Computed values

r²SCAN ΔSCF gives a pair made of B substituting for Ga and As substituting for N in GaN (charge +2, atom: B with 3 N at 1.53 to 1.55 Å and 1 As at 2.16 Å, part of the defect) (remark: such values missed their lab check, which had only other elements) a B 1s core-level binding energy shift relative to substitutional B on the Ga site in charge state 0 of 0.47 eV, an initial-state component of the B 1s XPS chemical shift, referenced to boron substituting for gallium in the 0 charge state of 0.63 eV and a final-state screening term in ΔEB(B 1s) relative to B_Ga(q = 0) of -0.16 eV.
HSE06 ΔSCF on r²SCAN geometries gives a pair made of Mg substituting for B and C substituting for N in c-BN (charge 0, atom: B with 1 C at 1.55 Å and 3 N at 1.56 to 1.60 Å, 1.5 Å from the defect) (remark: such values missed their lab check, which had only other elements) a B 1s binding energy shift with respect to the pristine bulk of -0.33 eV.